transition-state theory on optB88-vdW//r2SCAN+rVV10 gives the reaction Ru(EtCp)2 → C14H17Ru* + H* (by C-H scission, and then H2O leaves to the gas; Ru(EtCp)2 = bis(ethylcyclopentadienyl)ruthenium) at a full inhibitor layer of (dimethylamino)trimethylsilane (bound by SiMe3(NMe2) + H* → SiC3H9* + C2H7N; 2.8 per nm²), less one molecule per cell, on OH-covered Cu2O(100) (5.6 bridging OH per nm²), a model for native Cu oxide (1.43 nm² cell, gas at 10 Pa) (remark: not checked against measurements; from a constrained structure, not a true saddle; the highest top is that of the by-product's leaving; the true top may be higher; with estimated vibrations) an Arrhenius activation energy of the reaction from the adsorbed state at 250 °C of 1.67 eV, a log10(k/s⁻¹) from the adsorbed state at 250 °C of -3.1 and a log10 γ (γ = reaction probability per collision) at 250 °C of -12.1. rev-vdW-DF2 predicts that an adlayer of (CH3)3CN on Si-terminated tetragonal WSi2(112) (1.24 nm² cell) has a surface work function at 3.2 adsorbates/nm² of 3.14 eV, a Bader net charge per adsorbed species (mean) at 3.2/nm² of -1.46 e, a surface work function at 4.0 adsorbates/nm² of 3.38 eV and a Bader net charge per adsorbed species (mean) at 4.0/nm² of -1.42 e. rev-vdW-DF2 predicts that Mo(NH3)(CO)2/β-Mo2N(001) (mixed Mo/N termination) (remark: the surface itself rearranges) has a net atoms-in-molecules (AIM) charge of the adsorbate of -1.31 e, a ΔWF on adsorption, 1.08 nm² per adsorbate of -0.94 eV and a highest harmonic vibrational frequency of the adsorbate of 3459 cm-1. BEEF-vdW on rev-vdW-DF2 geometries gives an ordered monolayer of the carboxylic acid C12H24O3 (R-COOH → RCOO* + H*, R = 11-hydroxyundecyl, H* on a surface anion) on adsorbate-free α-Al2O3(0001) (remark: this kind of calculation missed its lab check) a grafting density giving the lowest per-molecule energy (of 2.56, 3.41 and 5.11) of 3.41 molecules/nm².